{"formula": "UIrGe2", "sg": "Immm", "xc": "DFT-r2SCAN", "shear modulus [GPa]": 59, "Young's modulus [GPa]": 154}
{"formula": "Na2CeMnO4", "sg": "I-4m2", "xc": "r2SCAN+U", "shear modulus [GPa]": 56, "Young's modulus [GPa]": 140}
{"formula": "Co5Ni2", "sg": "C2/m", "xc": "DFT-r2SCAN", "shear modulus [GPa]": 95, "Young's modulus [GPa]": 250}
{"formula": "ZrTa2C3", "sg": "P-3m1", "xc": "DFT-r2SCAN", "shear modulus [GPa]": 216, "Young's modulus [GPa]": 523}
{"formula": "PtSi29N40", "sg": "P1", "xc": "DFT-r2SCAN", "shear modulus [GPa]": 121, "Young's modulus [GPa]": 311}
{"formula": "Sc6AsSe3", "sg": "P2_1/m", "xc": "DFT-r2SCAN", "shear modulus [GPa]": 37, "Young's modulus [GPa]": 96}
{"formula": "YSbSe3", "sg": "P21/m", "xc": "r2SCAN+rVV10", "shear modulus [GPa]": 16, "Young's modulus [GPa]": 41}
{"formula": "ErCu3Se3", "sg": "P-31m", "xc": "DFT-r2SCAN", "shear modulus [GPa]": 28, "Young's modulus [GPa]": 74}
{"formula": "K2Pd3P2", "sg": "P2_1/c", "xc": "DFT-r2SCAN", "shear modulus [GPa]": 18, "Young's modulus [GPa]": 49}
{"formula": "BaSrPb2O6", "sg": "Pmc2_1", "xc": "DFT-r2SCAN", "shear modulus [GPa]": 56, "Young's modulus [GPa]": 146}
{"formula": "RbC4O4N3H2", "sg": "P2_1/c", "xc": "DFT-r2SCAN", "shear modulus [GPa]": 8, "Young's modulus [GPa]": 21}
{"formula": "ZnAlAsS", "sg": "R3m", "xc": "r2SCAN+rVV10", "shear modulus [GPa]": 40, "Young's modulus [GPa]": 102}
{"formula": "Zn2BeO3", "sg": "Cmc2_1", "xc": "r2SCAN+rVV10", "shear modulus [GPa]": 68, "Young's modulus [GPa]": 181}
{"formula": "Tl2F3", "sg": "C2/m", "xc": "DFT-r2SCAN", "shear modulus [GPa]": 8, "Young's modulus [GPa]": 21}
{"formula": "Y2Te5O13", "sg": "P-1", "xc": "DFT-r2SCAN", "shear modulus [GPa]": 28, "Young's modulus [GPa]": 68}
{"formula": "Nb2Te", "sg": "P4/nmm", "xc": "r2SCAN+rVV10", "shear modulus [GPa]": 36, "Young's modulus [GPa]": 93}
{"formula": "DyCoB", "sg": "P4/nmm", "xc": "r2SCAN+rVV10", "shear modulus [GPa]": 69, "Young's modulus [GPa]": 168}
{"formula": "Cu8Zn7Mo12O48", "sg": "P1", "xc": "DFT-r2SCAN", "shear modulus [GPa]": 29, "Young's modulus [GPa]": 78}
{"formula": "Ti7TaN8", "sg": "Fm-3m", "xc": "DFT-PBEsol", "shear modulus [GPa]": 196, "Young's modulus [GPa]": 484}
{"formula": "Hg15Cd16RhO16Se16", "sg": "P1", "xc": "DFT-r2SCAN", "shear modulus [GPa]": 13, "Young's modulus [GPa]": 37}
{"formula": "Al31RuO48", "sg": "R3", "xc": "DFT-r2SCAN", "shear modulus [GPa]": 154, "Young's modulus [GPa]": 386}
{"formula": "Zr3NbC4", "sg": "R-3m", "xc": "DFT-PBEsol", "shear modulus [GPa]": 187, "Young's modulus [GPa]": 451}
{"formula": "NaInS2", "sg": "R-3m", "xc": "DFT-r2SCAN", "shear modulus [GPa]": 33, "Young's modulus [GPa]": 82}
{"formula": "PdSi31B16P16", "sg": "C2", "xc": "DFT-r2SCAN", "shear modulus [GPa]": 88, "Young's modulus [GPa]": 214}
{"formula": "Zr5BBi3", "sg": "P6_3/mcm", "xc": "DFT-r2SCAN", "shear modulus [GPa]": 64, "Young's modulus [GPa]": 160}
{"formula": "thortveitite-type Mn2V2O7", "xc": "r2SCAN+U+rVV10", "shear modulus [GPa]": 35, "Young's modulus [GPa]": 95}
{"formula": "Ti6Nb17WO36", "sg": "P1", "xc": "r2SCAN+U", "shear modulus [GPa]": 80, "Young's modulus [GPa]": 205}
{"formula": "distorted infinite-layer CaFeO2", "xc": "r2SCAN+U", "shear modulus [GPa]": 48, "Young's modulus [GPa]": 126}
{"formula": "ZrTa3N6", "sg": "P2_1/m", "xc": "DFT-r2SCAN", "shear modulus [GPa]": 175, "Young's modulus [GPa]": 445}
{"formula": "CaLa2B10O19", "sg": "C2", "xc": "DFT-r2SCAN", "shear modulus [GPa]": 59, "Young's modulus [GPa]": 152}
{"formula": "LaNi2Si2", "sg": "I4/mmm", "xc": "DFT-r2SCAN", "shear modulus [GPa]": 64, "Young's modulus [GPa]": 163}
{"formula": "MgHg3S4", "sg": "P-43m", "xc": "DFT-r2SCAN", "shear modulus [GPa]": 16, "Young's modulus [GPa]": 43}